Calculated properties

1. barium osmium indium oxide Ba$_2$OsInO$_6$ [Fm$\bar{3}$m]: r2SCAN (remark: not the ground state) magnetization M 0.30 μB/atom
2. ordered Ga$_{0.75}$Al$_{0.25}$As$_{0.25}$P$_{0.75}$ [Pm]: r2SCAN formation energy -0.55 eV per atom